DFT results

| Formula | Space group | Case | Functional | Remark | Top optical phonon [cm-1] |
|---|---|---|---|---|---|
| trigonal aluminum orthoarsenate | P3$_1$21 | +0.75% biaxial strain in the (0001) plane | PET-OMat-S (machine-learned potential) | without LO-TO splitting | 987 |
| rhombohedral InGa$_4$Sb$_5$ | R3m | - | GGA-PBEsol | without LO-TO splitting | 214 |
| trigonal B$_3$GaAs$_4$ | P3m1 | - | GGA-PBEsol | without LO-TO splitting | 666 |
| tetragonal Al$_3$AsSb$_2$ | I$\bar{4}$m2 | +1.5% uniaxial strain along [001] | GGA-PBEsol | without LO-TO splitting | 349 |